Computed values

Calculations on MgNpRuO$_{6}$ (space group No. 2) with DFT (r2SCAN) (remark: the magnetic order is undecided) yield a net magnetic moment of 0.0 μB per atom.